DFT results

Calculations on Ba2BiFeS5 (Pnma) (at 600 K) with r²SCAN+rVV10 yield a frequency below which heat is carried (50%) of 29 cm-1 and a frequency below which heat is carried (90%) of 73 cm-1.
With r²SCAN, we obtain for BaHfN2 (No. 129) (at 600 K) a frequency below which heat is carried (50%) of 78 cm-1 and a frequency below which heat is carried (90%) of 451 cm-1.
Calculations on Nb2O3 (No. 148) (at 600 K) with r²SCAN yield a frequency below which heat is carried (50%) of 64 cm-1 and a frequency below which heat is carried (90%) of 142 cm-1.
Calculations on Ag2AsPS4 (No. 1) (at 300 K) with r²SCAN+rVV10 yield a frequency below which heat is carried (50%) of 25 cm-1 and a frequency below which heat is carried (90%) of 84 cm-1.
With r²SCAN+U, we obtain for MnZr(BO3)2 (No. 148) (at 600 K) a frequency below which heat is carried (50%) of 90 cm-1 and a frequency below which heat is carried (90%) of 256 cm-1.
With r²SCAN, we obtain for Rb2Zr3OF12 (No. 166) (at 600 K) a frequency below which heat is carried (50%) of 67 cm-1 and a frequency below which heat is carried (90%) of 256 cm-1.
With r²SCAN+U, we obtain for NaLiNi(PO4)F (No. 14) (at 300 K) a frequency below which heat is carried (50%) of 64 cm-1 and a frequency below which heat is carried (90%) of 199 cm-1.
With r²SCAN, we obtain for half-Heusler ZrCoAs (at 600 K) a frequency below which heat is carried (50%) of 129 cm-1 and a frequency below which heat is carried (90%) of 206 cm-1.
Calculations on Ge3N4 (P31c) (at 600 K) with r²SCAN yield a frequency below which heat is carried (50%) of 76 cm-1 and a frequency below which heat is carried (90%) of 209 cm-1.
With r²SCAN+rVV10, we obtain for TmAgTe2 (No. 113) (at 300 K) a frequency below which heat is carried (50%) of 23 cm-1 and a frequency below which heat is carried (90%) of 70 cm-1.
With r²SCAN+rVV10, we obtain for In2SnTe (No. 122) (at 600 K) a frequency below which heat is carried (50%) of 23 cm-1 and a frequency below which heat is carried (90%) of 66 cm-1.
With r²SCAN, we obtain for Zn5SeS4 (No. 156) (at 300 K) a frequency below which heat is carried (50%) of 48 cm-1 and a frequency below which heat is carried (90%) of 95 cm-1.